Calculated properties

## YMnAu4, (110)-oriented film, ~8 Å thick
AM05 results
vacuum work function: 3.76 eV